Computed values

* LaTiTaO6 (C2): r²SCAN high-frequency dielectric constant ε∞ 4.59, vibrational part of the static dielectric constant 21.0, refractive index n 2.14, birefringence magnitude 0.237, sub-bandgap reflectance 0.132, electronic polarizability volume 15.4 Å³ per formula unit